Computed values

Cu3 Mo4 (Fmmm); PBEsol; density of states within about 0.2 eV of the Fermi level 0.620 states/eV per atom
Br2 Cl2 I2 Rb2 Te1 (C2/m), uniaxially strained by -4.5% along [010]; HSE06; calculated band gap 2.49 eV
Al1 Co1 Cu3 (I4mm); SevenNet-l3i5 (machine-learned potential) (remark: doubtful: it relaxed to a cell whose proportions differ from the given one's by over 8%; without LO-TO splitting); highest zone-center phonon 289 cm⁻¹
As2 Nb1 Sn2 Ti1 (P4mm), +3% equibiaxial strain in (001); PET-MAD-S 1.6 (machine-learned potential); energy relative to the unstrained cell 28.57 meV/atom; mean in-plane stress, positive in tension 6.959 GPa
VNiSi (Pnma), -2% biaxial strain in the (010) plane; rMS-RPBEl; density of states within about 0.4 eV of the Fermi level 0.755 states/eV per atom
ordered In₀.₂Al₀.₈As₀.₂P₀.₂Sb₀.₆ (P1); HSE06; calculated band gap 1.41 eV
bismuthinite (Bi₂S₃) (Pnma), uniaxially strained by -2% along [001]; r2SCAN+D3(BJ); longest distance from Bi to its first shell of neighbours 3.409 Å; mean transverse strain 0.558 %
Ag3 Ba3 Ca1 Pd3 Sr2 (C2), +1% equibiaxial strain in (100); HSE06; density of states within about 0.4 eV of the Fermi level 0.434 states/eV per atom; energy relative to the unstrained cell 1.114 meV/atom; mean in-plane stress, positive in tension 0.546 GPa